{"formula": "Ge2La3Nb2", "sg": "#10", "xc": "r2SCAN meta-GGA", "remark": "the magnetic order is undecided", "net spin moment [μB/atom]": 0.1}
{"formula": "Co3Ge5Ni24(110) surface", "sg": "#221", "xc": "r2SCAN meta-GGA", "γ_surf [J/m2]": 2.2}
{"formula": "Fe2MoO6", "sg": "#13", "xc": "r²SCAN+U", "formation energy from the elements [eV/atom]": -1.7}
{"formula": "Cl6PtW", "sg": "#2", "xc": "HSE06+D3", "calculated electronic band gap [eV]": 1.2}
{"formula": "BaO3Ta", "sg": "#221", "xc": "DFT (PBEsol)", "average volume per atom [A^3/atom]": 13}
{"formula": "La2Sn2O5", "sg": "P21/m", "xc": "r²SCAN+rVV10", "average volume per atom [A^3/atom]": 17}
{"formula": "AgBi2Te4", "sg": "P1", "xc": "r²SCAN+rVV10", "net spin moment [μB/atom]": 0.0}
{"formula": "Ba3Fe2Sc2Si2O5", "sg": "I4/mmm", "case": "double counting: following, bands: r2scan, kelvin: 600", "xc": "r²SCAN+DMFT at 600 K, paramagnetic", "gap in the paramagnetic DMFT spectral function [eV]": 0.0, "DMFT persistent local moment [Bohr magnetons]": 0.95, "DMFT instantaneous local magnetic moment [Bohr magnetons]": 1.96}